First-principles data

* clean rutile TiO2(110) surface, reaction Ti* + 2 Al(CH3)3(g) → [2 Al in Ti's place, with 2 CH3 adsorbed]* + Ti(CH3)4(g) at a top Ti atom (originally bonded to 5 O), simulation cell with a 1.15 nm² cross-section parallel to the surface: r²SCAN+rVV10 (remark: not checked against measurements; a state may be metastable; sensitive to the slab's thickness; the new atom lies far from the old one's site) reaction energy ΔE of the surface conversion -1.82 eV
* (Be, Si)-codoped w-AlN with Be on 4.17% and Si on 4.17% of cation sites, relaxed lattice parameters and positions (zero stress), one Al44Be2Si2N48 SQS, no configurational averaging: r²SCAN+rVV10 mean basal-plane Born effective charge of Al (⊥ c) 2.53 e, average Born effective charge of Al along the c axis 2.69 e, mean basal-plane Born effective charge of Be (⊥ c) 1.80 e, average Born effective charge of Be along the c axis 1.88 e, mean basal-plane Born effective charge of Si (⊥ c) 3.04 e, average Born effective charge of Si along the c axis 3.20 e
* rock salt AlN with Mg on 4.17% of the cation sites and Ta on 2.08% of the cation sites, stress-free, one quasi-random Al45Mg2TaN48 cell: PBEsol (remark: the same calculation in r2SCAN+rVV10 missed its lab check) E − E_wz 177.2 meV per formula unit
* gas-phase electron-impact dissociative ionization e + IrI(CO)3 → Ir(CO)3⁺ + I + 2e: r²SCAN-D4//ωB97X-D3(BJ) (remark: not checked against measurements) 0 K thermochemical threshold energy 10.87 eV
* Si-terminated PtSi(011) slab (axes b < a < c) carrying adsorbed SiH2CH3: r²SCAN+rVV10//rev-vdW-DF2 (remark: the same calculation in rev-vdW-DF2 missed its lab check) reaction energy to form it from the gases CH4, SiH4 and H2 -0.92 eV
* F-covered monoclinic HfO2(-111), 18.3 F atoms/nm², ligand transfer F* + SiCl2(CH3)2 → Cl* + SiFCl(CH3)2, which hands Cl to a top Hf atom (originally bonded to 5 F and 3 O), simulation cell with a 1.31 nm² cross-section parallel to the surface: r²SCAN+rVV10 (remark: the ligand ends on another atom; the starting site has a lower form; the surface is metastable, as it has a lower form) Cl-Hf distance in the product between the atoms that were meant to bond 4.29 Å
* gas-phase reaction Mo(vinyl)F5 → MoF5 + vinyl: a collision-limit estimate on PBE0-D3(BJ) (remark: not checked against measurements) upper-bound log10 k(p→∞) at 200 °C, with k in s⁻¹ 5.3, upper-bound log10 k(p→∞) at 300 °C, with k in s⁻¹ 7.8, upper-bound log10 k(p→∞) at 400 °C, with k in s⁻¹ 9.6
* bare Ru(0001), reaction Ru(tmm)(CO)3 → Ru(tmm)(CO)2* + CO* (Ru(tmm)(CO)3 = tricarbonyl(trimethylenemethane)ruthenium) at a full inhibitor layer of trichloro(propyl)silane (bound by Si(nPr)Cl3 → SiC3H7Cl* + 2 Cl*; 1.3 per nm²), less one molecule per cell,, 1.57 nm² cell: rev-vdW-DF2//r²SCAN+rVV10 (remark: not checked against measurements; the inhibitors move aside, over an unknown barrier) transition-state energy referenced to the reactants at infinite separation -3.26 eV, E_TS(inhibited) − E_TS(uninhibited), each at its best site 0.07 eV, reaction energy before product desorption, relative to the separated reactants -3.43 eV
* amorphous 1:3:6 indium-gallium-zinc oxide, In atom (bonded to 5 O; 3.66 Å from the defect) at an O vacancy (charge 0; the missing O was bonded to 1 Ga and 2 Zn; nearest metals Zn at 1.6 Å, Ga at 1.6 Å, Zn at 2.2 Å, Zn at 2.6 Å and Ga at 3.3 Å): HSE06 on r²SCAN geometries (remark: such values missed their lab check, which had only other elements; a learned potential made the glass; the sign means little, as η is near 1) C_Q (e²qQ/h) of ¹¹⁵In 162 MHz
* dissociative electron ionisation of an isolated HfI4 molecule giving neutral HfI3, I⁺ and 2 outgoing electrons: B2GP-PLYP-D3(BJ)//ωB97X-D3(BJ) (remark: not checked against measurements; includes a large, rough spin-orbit shift) 0 K thermochemical threshold energy 14.17 eV
* H-covered Si(001)-2×1, reaction PH3(g) + H* → PH2* + H2(g) (exchange with a surface group; the two bonds swap partners) at a surface Si atom, 2.36 nm² cell: ωB97M-V//r²SCAN+rVV10 with a CCSD(T) cluster correction (remark: not checked against measurements) activation energy with respect to the adsorbed reactant 2.57 eV, apparent barrier referenced to separated reactants 2.29 eV, ΔE‡_rev (adsorbed products) 2.58 eV, overall barrier height, largest energy difference between any state and a later, higher one, counting desorption 2.57 eV
* polar orthorhombic (Pca21) ZrO2 with Zn on 3.12% of the cation sites and compensating vacancies on 1.56% of the O sites, (111) film at -2% biaxial strain, one quasi-random Zr31ZnO63 cell, single domain, axis 1 the long one and 3 along the polarization as counted from fluorite: r2SCAN (remark: not checked against measurements) piezoelectric stress coefficient e33 -1.88 C/m², piezoelectric stress coefficient e31 -1.49 C/m², piezoelectric stress coefficient e32 -2.08 C/m², piezoelectric stress coefficient e15 -0.22 C/m², piezoelectric stress coefficient e24 0.71 C/m²
* 4H-SiC, Cl(C) defect, 4H polytype, charge +2, spin 1/2, on the hexagonal site of C, about Cs symmetry, nucleus: C with 4 Si at 1.83 to 1.90 Å, 1.83 Å from the atom with the most spin, mean of 2 alike: DD-PBE0 on HSE06 geometries ¹³C Fermi contact term a 14.4 MHz, b(¹³C) (where A∥ = a + 2b) 2.21 MHz, atomic spin population (Voronoi partitioning) 0.026 electrons
* zinc blende Si0.5Ge0.5, C(i) defect, an ordered alloy, charge -1, spin 1/2, about Cs symmetry, nucleus: Si with 1 C at 1.78 Å and 3 Ge at 2.37 to 2.49 Å, 3.07 Å from the atom with the most spin: DD-PBE0 on HSE06 geometries atomic spin population (Voronoi partitioning) 0.017 electrons
* NiCl2(10-14) slab, reaction Ni* + Cl* + C2H6(g) → Ni(C2H5)* + HCl(g) at a top Ni atom (originally bonded to 5 Cl), simulation cell with a 1.44 nm² cross-section parallel to the surface: RPBE//r²SCAN+rVV10 (remark: not checked against measurements; another spin state is close in energy; its electronic state is in doubt) reaction energy of the ligand's uptake 2.47 eV
* non-crystalline Si3N4 with 4.3 surface NH2 and 4.3 surface NH per square nanometer, reaction N-H* + Hf(MeCp)2Me(OMe) → N-Hf(MeCp)2Me* + MeOH (Hf(MeCp)2Me(OMe) = methoxo(methyl)bis(methylcyclopentadienyl)hafnium) at a full inhibitor layer of acetylacetone (enol) (bound by Hacac + NH2* → C5H7O2* + NH3; 3.4 per nm²), less one molecule per cell,, cell footprint 1.16 nm²: rev-vdW-DF2//r²SCAN+rVV10 (remark: not checked against measurements; a higher saddle may lie on the way; a spectator ligand has slipped on or left its metal; its edge-sharing tetrahedra may be unusually reactive; one patch of a glass that a learned potential made; the slab has a lower form) transition-state energy referenced to the reactants at infinite separation 2.68 eV, energy barrier with respect to the adsorbed state 3.48 eV, E_TS(inhibited) − E_TS(uninhibited), each at its best site 2.60 eV
* Zr at the coincidence interface of Cu(111) with N-terminated WC-type TaN(0001), one solute atom per 0.66 nm², matched at 4:3 surface cells, rotated by 30°, TaN strained by -0.6% and -0.6%: r2SCAN (remark: this method missed its lab check; an idealized interface, with no sites tried inside the TaN; the two sides sheared, so it depends on the coverage; the fracture surfaces are metastable) Rice-Wang embrittlement energy per solute atom, signed negative for embrittlers and positive for cohesion enhancers, solute ending up on the Cu fracture surface 2.70 eV, solute-induced change in work of separation, with the solute on the Cu side after fracture 0.65 J/m^2
* reaction Mo((CH3)3CN)2Cl2* + Al(CH3)3* → Mo((CH3)3CN)2Cl* + Al(CH3)3Cl* on Mo(110): harmonic transition-state theory on RPBE//rev-vdW-DF2 (remark: a pose with a barely broken bond is lower; only an estimate, as no saddle converged) log₁₀(k_−1/s⁻¹), reverse step, per site with θ = 1 for each reacting adsorbate, T = 300 °C 3.0
* In2O3 (Ia-3) with Nb on 6.25% of the In sites (1.9×10²¹ cm⁻³), periodic array of neutral dopants, site beside 6 O, at the undoped r2SCAN lattice, site symmetry 2, no spin-orbit coupling: r2SCAN (remark: not checked against measurements; another form is close in energy, and other methods may prefer it) mean energy of the lowest majority-spin Nb d level in the conduction band (above the valence band edge) 3.43 eV, bottom of the lowest majority-spin Nb d level in the conduction band (above the valence band edge) 3.21 eV, top of the lowest majority-spin Nb d level in the conduction band (above the valence band edge) 3.81 eV, occupation of the lowest conduction-band Nb d level in the majority spin channel 76 %, share on Nb of the lowest majority-spin Nb d level in the conduction band 65 %
* alpha-quartz SiO2 [P3221], B on Si's site next to interstitial Cu, charge +1, spin 1/2, about C1 symmetry, nucleus: O with 1 B at 1.59 Å, 1 Si at 1.65 Å and 1 Cu at 1.84 Å, 1.84 Å from the atom with the most spin: r²SCAN on HSE06 geometries ¹⁷O quadrupole coupling constant 5.94 MHz, atomic spin population (Voronoi partitioning) 0.110 electrons
* gas-phase reaction Co(MeCp)(CO)2 → Co(CO)2 + MeCp: r²SCAN-D4//PBE0-D3(BJ) (remark: not checked against measurements) bond dissociation energy at 298 K (as an enthalpy) 361.3 kJ/mol
* GaN, V(Ga)–V(N) center, charge +1, spin 1/2, about C1 symmetry, nucleus: N with 3 Ga at 1.92 to 1.93 Å, with the most spin: HSE06 l = 1 component of the spin population in the atom's PAW sphere 0.537 electrons
* I atom transfer from adsorbed Al(CH3)2ClI to the Al-terminated θ-CuAl2(001) surface, leaving Al(CH3)2Cl*: r²SCAN+rVV10//rev-vdW-DF2 (remark: this method puts whole depositions too far uphill) surface reaction energy ΔE, each adsorbate in its own cell -0.29 eV
* neutral Ne atom interacting with a neutral Cr atom in vacuum, lowest-energy spin-unrestricted solution found: scalar-relativistic PBE0 (remark: unlike r2SCAN's) excess of α over β electrons at an interatomic distance of 1.6 Å 4
* ZnSe, Sb(Zn) defect: r2SCAN number of unpaired electrons per defect of charge +2 1, number of unpaired electrons per defect of charge +1 0.0, number of unpaired electrons per defect of charge 0 1, number of unpaired electrons per defect of charge -1 0.0, local magnetic moment on the Sb atom in charge state +2, within its PAW sphere 0.09 μB, local magnetic moment on the Sb atom in charge state 0, within its PAW sphere 0.30 μB
* BiZr [Cmcm, orthorhombic], r²SCAN geometry, a < b < c setting: r²SCAN+SOC resistivity–mean free path product for transport along a, constant-λ approximation 29.6 ×10⁻¹⁶ Ω m², product of bulk resistivity and electron mean free path for current along b, with constant mean free path 46.0 ×10⁻¹⁶ Ω m², ρλ along the c axis at constant λ 41.7 ×10⁻¹⁶ Ω m², ρλ product (constant mean free path, from the direction-averaged conductivity) 37.8 ×10⁻¹⁶ Ω m²
* OSG (SiCOH) with a Si-CH2-Si to Si-O-Si ratio of 1:3 (Si32C16O48H32 cell), reaction Si-C + HF → Si-F + H-C of one molecule with one Si-C bond, one typical bond, r = 1.85 Å, θ(Si–C–X) = 105°/109°/118°, nearest neighbors of attacked Si: 2 O and 2 C, of leaving C: 2 H and 2 Si: r²SCAN+rVV10 (remark: the glass is a bond-switching model) ZPE(pre-reaction complex) − ZPE(free molecule) − ZPE(empty glass) 0.07 eV, zero-point energy (ZPE) contribution to the transition state energy, referenced to the isolated molecule and the empty glass -0.04 eV, zero-point energy correction to the reaction energy (relative to the free gas and the empty glass) 0.13 eV
* amorphous Al2O3 with 7.2 OH/nm², reaction O-H* + Ti(NMe2)4 → O-Ti(NMe2)3* + HNMe2 (Ti(NMe2)4 = tetrakis(dimethylamido)titanium), cell footprint 1.11 nm²: r²SCAN+rVV10 (remark: not checked against measurements; one patch of a glass that a learned potential made; other bonds change too; the slab has a lower form) ΔE, separated reactants → separated products -2.06 eV
* rutile GeO2, N(O) defect, q = -1, without phonon-carrier scattering, orientational average: HSE06 (partly with r²SCAN force constants) + T-matrix and Boltzmann transport (remark: the same calculation in r2SCAN missed its lab check on dopants that give free carriers; the defect's scattering is probably a little low) threshold defect concentration (10% decrease in lattice thermal conductivity κ_lat, 300 K) 2.8e+20 cm^-3
* gaseous Al(O2CH), name: (formato)aluminium: B2GP-PLYP-D3(BJ)//ωB97X-D3(BJ) (remark: not checked against measurements; the ion is at best metastable) AEA (anion rearranges) 0.11 eV, vertical detachment energy of the rearranged negative ion 0.47 eV
* amorphous In-Ga-O with In:Ga = 2:1, Ga atom (with a share of the trapped electrons; neighbours O at 1.84, 1.91 and 1.95 Å; nearest metal In at 2.92 Å; 2.02 Å from the defect) at an O vacancy (charge 0; the missing O was bonded to 1 In and 2 Ga; nearest metals Ga at 2.0 Å, In at 2.1 Å, Ga at 2.3 Å, In at 2.4 Å and In at 3.2 Å): LAK on r²SCAN geometries (remark: such values missed their lab check; a learned potential made the glass) nuclear quadrupole coupling constant C_Q of ⁷¹Ga -14.2 MHz, asymmetry parameter of the nuclear quadrupole interaction 0.84
* wurtzite AlN doped with In (8.33% of all cation sites), with the dopants filling adjacent c-planes in sequence, unstressed, Al44In4N48 simulation cell, polarization switching of 48 f.u. along the lowest unconstrained path identified: HSE06 on r²SCAN+rVV10 geometries theoretical band gap (at the transition state) 4.32 eV